DFT results

According to AK13, Al4PAsSb2 in R3m has a theoretical band gap of 1.5 eV.
At the HISS level, intermetallic HfGa<sub>2</sub> in P6/mmm, No. 191 shows a theoretical band gap of 0.0 eV.
At the HISS level, intermetallic MgAgZn in I4mm, No. 107 (cell parameters taken from MgRhZn) shows a theoretical band gap of 0.0 eV.
According to HSE03+SOC, intermetallic AuCd in P4/mmm, No. 123 has a theoretical band gap of 0.0 eV.